Computed values

Compound & Space group & System & measured & Functional & Calculated E_g [eV] \\
\hline
Sc8As3PSb4 & I4/mmm & - & - & HSE06 & 0.00 \\
IrSiTe(100) surface & P2_1/c, No. 14 & t_film = 17.3 Å & - & HSEsol & 0.88 \\
SrTiO3 (strontium titanium oxide) & R-3, No. 148 & (11-20) slab, t_film = 5.4 Å & bulk SrTiO3 (cubic perovskite, Pm-3m): band gap = 3.25 eV & HSE06 & 5.15 \\
BaSr & Fd-3m & - & - & HSE06 & 0.00 \\
Ga3BN2P2 & P3m1 & (11-20) surface, 6.7 Å film & - & HSE06 & 2.08 \\
Cs2NiH4 (cesium nickel hydride) & I4/mmm, No. 139 & - & - & r²SCAN & 1.37 \\
intermetallic Y2IrNi(110) surface & Fm-3m, No. 225 & t_film = 9.5 Å & - & BLYP & 0.00 \\
Ti3IrCo2 & P-3m1 & - & - & PBEsol+DMFT & 0.00 \\
Ti3Ga2N & P4132 & - & - & HSE06 & 0.00 \\
Sc4PS4(110) surface & I4/m, No. 87 & t_film = 17.3 Å & - & HSEsol & 0.00 \\
intermetallic Mg3PtAu2 & P4/mmm, No. 123 & - & - & BEEF-vdW & 0.00 \\
intermetallic V2W & P-3m1, No. 164 & - & - & r2SCAN+D3(BJ) & 0.00 \\